Simulation summary

When the (0001) surface plane of Mg3 Sc3 Y1 (space group P6₃/m, #176) (film 5.2 angstroms in thickness) is calculated with DFT-LDA, the electronic density of states near the Fermi level (within about 0.2 eV) is 2.050 states/eV per atom.